crystal  space group  case  theory  remark  result
Al-terminated RuAl(100) with an adlayer of NO  -  surface cell area 1.07 nm²  r2SCAN+rVV10//rev-vdW-DF2  not checked against measurements; may be too high, as it was run without spin  mean adsorption energy per adsorbate (negative if bound) (0.9 per nm²) -3.19 eV; mean adsorption energy per adsorbate (negative if bound) (1.9 per nm²) -3.22 eV
RuOF3 + F⁻ channel of DEA to gaseous RuOF4  -  -  CCSD(T)//ωB97X-D3(BJ)  not checked against measurements; some of this molecule's thresholds have a large triples correction  thermochemical threshold energy at 0 K -0.35 eV
gaseous CH2  -  name: methylene  ωB97M-V//ωB97X-D3(BJ)  -  change in the cation's energy on relaxing from the neutral's geometry -0.02 eV; change in the anion's energy on relaxing from the neutral's geometry -0.44 eV
gas-phase reaction PdCp(allyl) + HF → Pd(allyl)F + CpH  -  -  transition-state theory on ωB97M-V//PBE0-D3(BJ)  not checked against measurements; the saddle lies below the separated products; the barrier from the reactants' complex may be much higher  log10 of the rate per molecule in s⁻¹ under 100 Pa of the co-reactant (200 °C) -2.4; log10 of the rate per molecule in s⁻¹ under 100 Pa of the co-reactant (300 °C) -1.0; log10 of the rate per molecule in s⁻¹ under 100 Pa of the co-reactant (400 °C) -0.4
Ti_Nb defect 3.3 Å beneath the Si-terminated (10-12) surface of NbSi2  -  -  r2SCAN+rVV10 on rescaled rev-vdW-DF2 geometries  the same calculation in rev-vdW-DF2 missed its lab check on pure metals  substitution energy (Ti taken from solid Ti, Nb returned to solid Nb) -0.01 eV; segregation energy (from the like site 4.1 Å deep, negative if this site is favored) -0.12 eV
low-density non-crystalline InGaZnO4 (mass density 4.75 g/cm³)  -  O atom (bonded to 3 In; 3.32 Å from the defect) at interstitial H (charge -1; as H on metal; nearest metals Ga at 1.6 Å, In at 2.9 Å, Zn at 2.9 Å, In at 3.1 Å and Zn at 3.1 Å)  r2SCAN  not checked against measurements; a learned potential made the glass; the structure isn't a minimum in HSE06; usually not the lowest form at this charge; includes a lasting rearrangement of the glass; without the cell's charged background, about 0.2 eV higher per unit of positive charge; with the core hole its sign may differ  initial-state O 1s binding-energy shift (relative to its element's mean in the defect-free film) -0.40 eV; initial-state O 1s binding-energy shift (relative to the same atom without the defect) -0.10 eV
OH-covered amorphous SiO2 (4.1 nm⁻²)  -  etch step (*O)2SiF2 + HF(g) + H2O(g) → (*O)SiF3 + *OH + H2O(g) (HF breaking the Si-O back bond, with H2O as the proton's relay), site with one Si atom initially bonded to two F (1.58, 1.58 Å) and two O (1.59, 1.61 Å), 1.45 nm² surface cell  ωB97M-V//r2SCAN+rVV10  not checked against measurements; a better way to the gas may need less; one patch of a glass that a learned potential made; one site of one small amorphous model; the reference surface relaxed to a lower form; the surface is metastable, as it has a lower form  desorption energy of the gaseous product 0.68 eV
amorphous indium zinc oxide with an atomic In:Zn ratio of 1:3  -  O atom (bonded to 1 In and 3 Zn; 2.70 Å from the defect) at interstitial H (charge -1; as H on metal; nearest metals Zn at 1.6 Å, Zn at 1.9 Å, In at 2.7 Å, Zn at 2.9 Å and Zn at 2.9 Å)  r2SCAN  such values missed their lab check; a learned potential made the glass; usually not the lowest form at this charge; includes a lasting rearrangement of the glass; the sign means little, as η is near 1  quadrupole coupling C_Q of ¹⁷O 2.37 MHz; field-gradient asymmetry η 0.94
gas-phase EI fragmentation CoCl2(AsH3) + e⁻ → [CoCl(AsH3)]⁺ + Cl + 2e⁻  -  -  ωB97M-V//ωB97X-D3(BJ)  not checked against measurements  thermochemical threshold energy at 0 K 11.14 eV
CaRhIn4  Pmma  axes b < c < a  r2SCAN  -  lattice constant a 8.683 Å; lattice constant b 4.264 Å; lattice constant c 7.465 Å
amorphous Al2O3 with 7.2×10¹⁴ OH/cm²  -  reaction [C6H13S]* + MoCl5 → Cl* + [C6H13S]MoCl4 at a full inhibitor layer of hexanethiol (bound by HexSH + OH* → C6H13S* + H2O; 4.5 per nm²), less one molecule per cell,, 1.11 nm² supercell, gas pressure 10 Pa  transition-state theory on rev-vdW-DF2//r2SCAN+rVV10  not checked against measurements; a higher saddle may lie on the way; from a constrained structure, not a true saddle; one patch of a glass that a learned potential made; the products lie above the transition state; the slab has a lower form; the top may be a constrained point on the way into the layer; with estimated vibrations  Arrhenius activation energy of the reaction from the adsorbed state (400 °C) 0.12 eV; log10 of the rate constant of the reaction from the adsorbed state in s⁻¹ (400 °C) 9.4; log10 of the reaction probability per collision (400 °C) -2.9
an isolated pair of neutral K and Ni atoms  -  lowest electronic state found, head-on collision, by centre-of-mass energy  scalar-relativistic CCSD(T)  not checked against measurements; less sure, as one determinant describes the pair poorly  distance of closest approach (at 1 eV) 1.857 Å; distance of closest approach (at 3 eV) 1.635 Å
isolated neutral Ca–Se atom pair  -  most stable electronic state found, E = 0 for the dissociated atoms  scalar-relativistic PBE0  not checked against measurements  interaction energy (2 Å apart) -1.266 eV; interaction energy (2.2 Å apart) -2.857 eV
otherwise H-passivated Ge(110) surface  -  reaction SiHCl3(g) → SiHCl2* + Cl* (dissociative adsorption) at two bonded surface atoms (bare Ge and bare Ge), 1.36 nm² surface cell  rev-vdW-DF2//r2SCAN+rVV10  r2SCAN+rVV10 missed its lab check on barriers  activation barrier (from the adsorbed state) 0.55 eV; transition-state energy (relative to the separated reactants) 0.23 eV; reverse barrier 1.47 eV; overall barrier (largest rise from any state to a later one) 0.55 eV
CH2C(O)CHC(CH2)O* → CH2CCHC(CH2)O* + O* step on the Si-terminated PtSi(011) slab (axes b < a < c)  -  -  harmonic transition-state theory on rev-vdW-DF2  this method missed its lab check on barriers; the surface itself rearranges; the barrier may be too low, as DFT didn't follow the whole path  log10 of the backward rate constant in s⁻¹ (300 °C, per site at unit coverages) 4.6
gas-phase reaction Cu(iPr-fmd)2 → Cu(iPr-fmd) + iPr-fmd  -  iPr-fmd: N,N'-diisopropylformamidinato  a collision-limit estimate on r2SCAN-D4//PBE0-D3(BJ)  not checked against measurements  log10 of an upper bound on the high-pressure rate constant in s⁻¹ (200 °C) -10.0; log10 of an upper bound on the high-pressure rate constant in s⁻¹ (300 °C) -4.5; log10 of an upper bound on the high-pressure rate constant in s⁻¹ (400 °C) -0.7